Simulation summary

The (100) facet of NbSiAs in No. 129 (6.9 Å thin film) was studied in PBEsol, where its specific surface energy equals 2.12 J/m2.
The (010) facet of GeSi2N4 in No. 11 (5.9 Å thin film) was studied in PBE0@PBE, where its calculated band gap Eg equals 3.72 eV.
Within PBE, the (10-10) facet of NiAu in No. 166 (5.7 Å thin film) is found to have a mean nearest-neighbour (NN) spacing of 2.537 Å, a distance between the top and bottom atomic planes of the slab of 5.007 Å and a shortest interatomic distance of 2.419 Å.
Within r2SCAN, the (11-20) facet of AlBN2 in No. 156 (10.0 Å thin film) is found to have a CBM depth below vacuum of 2.21 eV.